Computed values

| Formula | Space group | System | Theory | Remark | Formation energy [eV per atom] |
|---|---|---|---|---|---|
| monoclinic Re1 S2 Se2 Sn1 | Cm | - | rVV10 | - | -0.28 |
| rhombohedral C2 Mo1 Ti1 | R3̄m | - | GGA-PBEsol | - | -0.53 |
| tetragonal Pb2 Se2 Sn1 Te1 | I4/mmm | - | GGA-PBEsol | doubtful: it includes the strain energy of another functional's geometry | -0.44 |
| tetragonal Cr1 O6 W1 | P4cc | - | GGA-PBEsol | - | -1.84 |
| Sr2NBr | R-3m | - | MS2 | doubtful: it includes the strain energy of another functional's geometry | -1.38 |
| monoclinic C1 N2 Nb2 Ta1 | C2/m | - | r²SCAN | doubtful: it includes the strain energy of another functional's geometry | -1.00 |
| monoclinic Fe1 Li2 S3 | Cm | - | GGA-PBEsol | - | -0.71 |
| tetragonal O5 V1 W1 | I4mm | - | LAK | doubtful: it includes the strain energy of another functional's geometry | -2.30 |
| Al1 Cd1 In1 Te4 | - | atomically thin sheet | GGA-PBE | - | -0.33 |
| trigonal Mo1 S2 Se2 Ti1 | P3m1 | - | r²SCAN+rVV10 | doubtful: it includes the strain energy of another functional's geometry | -1.07 |
| rhombohedral In1 O3 Sc1 | R3c | - | WC | doubtful: it includes the strain energy of another functional's geometry | -2.60 |
| rhombohedral ordered NiGe₀.₂₅Si₀.₇₅ | R3 | - | LDA | - | -0.41 |